- TiNbRu<sub>2</sub> [Fm-3m], neutral niobium vacancy (V<sub>Nb</sub>), cell size N<sub>atoms</sub> = 32: PBEsol average outward relaxation of the first-neighbor shell around the defect -0.005 Å, greatest distance moved by any host atom 0.108 Å
- ordered CdS<sub>0.5</sub>Te<sub>0.25</sub>Se<sub>0.25</sub> [I-42m]: PET-OMat-S+D3(BJ) (machine-learned potential) compression modulus 51 GPa
- CaBi<sub>2</sub>, slab model of the (001) surface, slab thickness of about 9 Å: LDA workfunction 3.87 eV
- Zr<sub>2</sub>Ir [I4/mcm], vanadium atom occupying a zirconium lattice site, 1/16 substitution: PBEsol unit-cell parameter a 6.431 Å, c lattice constant 5.593 Å, average nearest-neighbor distance at the 15-coordinate dopant site 3.174 Å, per-atom volume change ΔV/V<sub>0</sub> -1.859 %
- (001)-oriented ordered Ge<sub>0.5</sub>Si<sub>0.5</sub>O<sub>2</sub> surface [P2/c], t<sub>film</sub> = 7.0 Å: r²SCAN ionisation energy 7.55 eV
- TiPt<sub>3</sub>SSe<sub>7</sub> [Pm], neutral antisite titanium on the selenium sublattice (Ti<sub>Se</sub>) (site 7 of 7), supercell size: 24 atoms, reference: pure elements: SevenNet-l3i5 (machine-learned potential) (remark: doubtful: it includes the strain energy of another functional's geometry) E<sub>f</sub> 0.73 eV
- (11-20)-oriented lonsdaleite Ge surface, 4.0 Å layer with hydrogen surface passivation: PBEsol ionisation energy 5.40 eV
- TiTaSi<sub>4</sub> [Amm2], neutral antisite silicon on the titanium sublattice (Si<sub>Ti</sub>), cell size N<sub>atoms</sub> = 30: r²SCAN average outward relaxation of the first-neighbor shell around the defect -0.028 Å, greatest distance moved by any host atom 0.151 Å
- HfSeS [P3m1], two-dimensional structure, 3-layer: LAK (remark: doubtful) ionisation energy 6.02 eV
- ordered Ga<sub>0.75</sub>Al<sub>0.25</sub>As [P3m1], neutral arsenic vacancy (V<sub>As</sub>) (site 4 of 4), cell size N<sub>atoms</sub> = 32: r²SCAN (remark: doubtful: the moment doesn't fit the electron count, so bands are partly filled on this k-mesh) net spin magnetic moment per cell 0.556 μ_B, largest atomic spin magnetic moment 0.091 μ_B
- AlP [Pa-3]: PBEsol computed widest DOS gap near the Fermi level E<sub>F</sub> 1.050 eV, computed energy gap between occupied and unoccupied states 1.050 eV; vs experimental value: AlP (sphalerite, F-43m): band gap = 2.5 eV (298 K)
- herzenbergite (SnS), (010)-oriented surface, t<sub>film</sub> = 4.0 Å: revPBE ionisation energy 5.01 eV; vs experimental value: SnS (Pnma): ionisation energy = 4.71 eV (single crystal, 300 K, XPS)